| Compound | Symmetry | Case | Functional | HSE06+SOC band gap of the bands used [eV] |
|---|---|---|---|---|
| rhombohedral GaLaSe2 | R-3m | temperature: 300, bands: hse06, carriers: electrons, doping: 19 | r²SCAN's bands fitted to HSE06's (with spin-orbit coupling) | 1.54 |
| ZrGeO3 | R-3 | - | r²SCAN's bands fitted to HSE06's (with spin-orbit coupling) | 2.86 |
| orthorhombic Zn4SeS3 | Pmn21 | - | r²SCAN's bands fitted to HSE06's (with spin-orbit coupling) | 3.16 |
| wurtz-stannite SnCdAg2S4 | - | - | r²SCAN's bands fitted to HSE06's (with spin-orbit coupling) | 1.41 |
| orthorhombic InZnON | Pca21 | - | r²SCAN's bands fitted to HSE06's (with spin-orbit coupling) | 1.37 |
| orthorhombic CeBa3Te7 | Imm2 | - | r²SCAN's bands fitted to HSE06's (with spin-orbit coupling) | 0.80 |
| orthorhombic Hg(OH)F (mercury(II) hydroxide fluoride) | P212121 | - | r²SCAN's bands fitted to HSE06's (with spin-orbit coupling) | 3.12 |
| cubic Cd3MgSe4 | P-43m | - | r²SCAN's bands fitted to HSE06's (with spin-orbit coupling) | 1.90 |
| CsGaSe3 | P21/c | - | r²SCAN's bands fitted to HSE06's (with spin-orbit coupling) | 2.71 |
| tetragonal MgAg2SiTe4 | I-42m | - | r²SCAN's bands fitted to HSE06's (with spin-orbit coupling) | 1.21 |
| cristobalite-like germanium diselenide | I-42d | - | r²SCAN's bands fitted to HSE06's (with spin-orbit coupling) | 2.29 |
| ZnBeGe2N4 | I-4 | - | r²SCAN's bands fitted to HSE06's (with spin-orbit coupling) | 3.82 |
| BiRhO3 | Pnma | - | r²SCAN's bands fitted to HSE06's (with spin-orbit coupling) | 1.65 |
| tetragonal Zn2TeS | I-42d | temperature: 600, bands: hse06, carriers: holes, doping: 19 | r²SCAN's bands fitted to HSE06's (with spin-orbit coupling) | 2.39 |
| monoclinic Sn2Zn2Sb3P | C2 | temperature: 900, bands: hse06, carriers: electrons, doping: 19 | r²SCAN's bands fitted to HSE06's (with spin-orbit coupling) | 0.55 |
| chalcopyrite cadmium germanium phosphide | I-42d | temperature: 300, bands: hse06, carriers: holes, doping: 19 | r²SCAN's bands fitted to HSE06's (with spin-orbit coupling) | 1.68 |